Formula	Case	Method	Length of the new Ga-O bond in the product [Å]	Length of the new C-O bond in the product [Å]
α-cristobalite SiO2(101) with 4.9 single silanols per nm²	reaction O-GaEt2* + N2O → O-GaEt(OEt)* + N2 (oxidant's insertion; following O-H* + GaEt3 → O-GaEt2* + C2H6; the grafted Ga is bonded to one O and one OH of the surface), 1.63 nm² cell	r2SCAN+rVV10	1.82	1.43